orthorhombic SrN$_{6}$ (011)/cubic InP (110) interface
functional: r²SCAN+rVV10
work of separation W$_{sep}$: 0.62 J m⁻²
minimum distance across the interface d$_{min}$: 2.35 Å
potential step due to the interface dipole: -0.45 eV

orthorhombic Ca$_{3}$VN$_{3}$ (010)/SiO$_{2}$ (101) [P4$_{1}$2$_{1}$2] interface
functional: r²SCAN+rVV10
minimum distance across the interface d$_{min}$: 2.00 Å
potential step due to the interface dipole: -3.99 eV